First-principles data

CsAg$_2$Te$_2$ (space group P$\bar{1}$)
functional: r2SCAN meta-GGA
volume: 34.9 Å³ per atom